Relaxed structures from a DFT study of Se on P's site next to a vacancy of In in InP (F-43m)

They can include metastable forms, forms that only their symmetry keeps from distorting, and reference structures, such as a clean host or a free molecule. Many lattices were held, and may come from another functional. Learned potentials proposed many of the starting structures, and made any amorphous part.

A supercell with the defect (107 In, 107 P and 1 Se atoms, charge -2), relaxed in r2SCAN:
215
Lattice="0 0 17.7201 0 17.7203 0 -17.7203 0 0" pbc="T T T"
In -11.821 -0.001 0.002
In -5.9 0 0.001
In -8.86 2.96 0.001
In -2.936 2.976 0.01
In -5.884 5.925 0.009
In -8.863 8.863 0.004
In -11.843 11.794 0.018
In -5.884 11.814 -0.001
In -14.787 14.739 0.018
In -8.861 14.76 0.002
In -17.718 17.718 0.004
In -17.608 6.017 0.076
In -14.863 8.776 0.099
In -2.836 8.971 0.081
In -0.081 11.714 0.103
P -16.244 1.485 1.477
P -10.338 1.478 1.476
P -4.422 1.483 1.474
P -13.303 4.446 1.489
P -7.378 4.439 1.473
P -1.447 4.46 1.459
P -10.347 7.388 1.474
P -4.401 7.415 1.459
P -13.327 10.335 1.478
P -7.376 10.337 1.477
P -16.245 13.255 1.479
P -10.343 13.286 1.473
P -4.413 13.276 1.491
P -13.295 16.239 1.473
P -7.382 16.242 1.476
P -1.472 16.234 1.475
P -16.446 7.587 1.669
P -1.267 10.132 1.681
In -14.848 6.026 2.838
In -2.834 11.732 2.842
In -11.823 2.965 2.945
In -5.907 2.954 2.949
In -8.867 5.914 2.946
In -2.966 5.897 2.929
In -11.853 8.862 2.949
In -5.895 14.758 2.946
In -2.947 17.713 2.947
In -0.003 2.976 2.956
In -5.886 8.858 2.956
In -14.866 11.715 3.035
In -8.865 11.809 2.952
In 0.001 14.728 2.951
In -11.83 14.751 2.956
In -14.773 17.717 2.952
In -8.864 17.717 2.951
P -16.445 10.143 4.227
Se -1.377 7.488 4.324
P -13.294 1.481 4.427
P -7.385 1.477 4.428
P -1.472 1.474 4.425
P -10.345 4.439 4.429
P -4.43 4.43 4.433
P -16.225 4.461 4.398
P -13.329 7.391 4.423
P -7.388 7.389 4.425
P -10.349 10.337 4.424
P -4.402 10.358 4.4
P -13.311 13.27 4.412
P -7.38 13.288 4.427
P -1.472 13.256 4.427
P -16.245 16.233 4.425
P -10.342 16.239 4.425
P -4.423 16.238 4.43
In -14.851 8.973 5.792
In -17.61 11.734 5.796
In -11.82 0.001 5.899
In -2.949 2.947 5.901
In -14.779 2.973 5.89
In -8.866 2.961 5.897
In -17.702 5.895 5.914
In -11.842 5.936 5.882
In -5.913 5.913 5.9
In -8.87 8.867 5.899
In -2.97 8.882 5.916
In -11.833 11.815 5.902
In -5.89 11.804 5.891
In -14.766 14.749 5.902
In -2.927 14.743 5.885
In -8.861 14.762 5.9
In -17.715 17.712 5.899
In -5.901 17.717 5.898
P -16.243 1.481 7.377
P -10.339 1.479 7.381
P -4.43 1.476 7.382
P -13.294 4.439 7.376
P -7.385 4.431 7.381
P -1.481 4.429 7.384
P -16.232 7.415 7.352
P -10.342 7.384 7.378
P -4.433 7.379 7.385
P -13.305 10.327 7.368
P -7.381 10.339 7.377
P -1.448 10.35 7.354
P -16.255 13.278 7.37
P -10.339 13.289 7.378
P -4.422 13.288 7.377
P -13.292 16.243 7.378
P -7.381 16.242 7.381
P -1.476 16.24 7.379
In -14.78 5.93 8.837
In -11.825 8.87 8.846
In -0.002 8.859 8.843
In -14.766 11.815 8.843
In -2.932 11.803 8.839
In -17.713 14.758 8.848
In -14.767 0.001 8.853
In -8.861 0 8.857
In -17.715 2.955 8.861
In -11.823 2.963 8.853
In -5.904 2.957 8.855
In -8.866 5.912 8.854
In -2.949 5.913 8.866
In -5.907 8.866 8.862
In -8.86 11.815 8.854
In -11.818 14.764 8.855
In -5.897 14.759 8.854
In -2.95 17.715 8.854
P -13.292 1.481 10.334
P -7.382 1.478 10.337
P -1.476 1.475 10.337
P -16.24 4.44 10.331
P -10.34 4.434 10.335
P -4.43 4.431 10.338
P -13.294 7.388 10.331
P -7.386 7.384 10.337
P -1.473 7.387 10.342
P -16.244 10.337 10.332
P -10.337 10.337 10.334
P -4.421 10.341 10.332
P -13.292 13.289 10.337
P -7.38 13.289 10.335
P -1.474 13.287 10.333
P -16.243 16.244 10.334
P -10.338 16.243 10.337
P -4.426 16.241 10.336
In -11.819 0.003 11.814
In -14.769 2.961 11.811
In -8.863 2.96 11.813
In -2.948 2.957 11.816
In -17.713 5.911 11.823
In -11.82 5.913 11.812
In -5.904 5.913 11.816
In -14.772 8.86 11.818
In -8.863 8.864 11.819
In -2.95 8.868 11.823
In -11.817 11.811 11.814
In -5.9 11.812 11.813
In -0.001 11.809 11.818
In -14.77 14.764 11.815
In -8.858 14.762 11.815
In -2.948 14.761 11.814
In -17.718 17.717 11.819
In -5.901 17.718 11.815
P -16.243 1.481 13.29
P -10.337 1.479 13.289
P -4.428 1.479 13.292
P -13.291 4.434 13.29
P -7.382 4.432 13.291
P -1.48 4.435 13.293
P -16.244 7.388 13.301
P -10.342 7.387 13.293
P -4.425 7.38 13.293
P -13.295 10.342 13.294
P -7.379 10.337 13.292
P -1.472 10.336 13.302
P -16.239 13.285 13.294
P -10.337 13.289 13.292
P -4.426 13.288 13.292
P -13.291 16.243 13.291
P -7.381 16.242 13.29
P -1.472 16.237 13.295
In -14.77 0 14.771
In -8.861 -0.001 14.766
In -2.949 -0.002 14.77
In -17.714 2.966 14.773
In -11.816 2.957 14.768
In -5.904 2.957 14.772
In -14.764 5.911 14.784
In -8.861 5.912 14.769
In -2.93 5.931 14.792
In -17.716 8.864 14.807
In -11.829 8.858 14.778
In -5.892 8.866 14.774
In -14.787 11.793 14.797
In -8.859 11.812 14.772
In -2.949 11.815 14.787
In -0.002 14.749 14.781
In -11.817 14.763 14.773
In -5.903 14.764 14.77
P -13.292 1.479 16.244
P -7.383 1.477 16.244
P -1.475 1.48 16.245
P -10.338 4.434 16.243
P -4.425 4.435 16.242
P -7.38 7.385 16.244
P -10.342 10.34 16.246
P -13.292 13.289 16.244
P -7.379 13.287 16.246
P -16.241 16.239 16.246
P -10.336 16.244 16.245
P -4.426 16.241 16.245
P -16.254 4.444 16.253
P -13.309 7.401 16.261
P -1.471 7.387 16.277
P -16.245 10.334 16.282
P -4.413 10.322 16.257
P -1.457 13.268 16.265
In -14.765 2.974 17.718
In -11.833 5.909 17.716
In -2.95 14.746 17.718
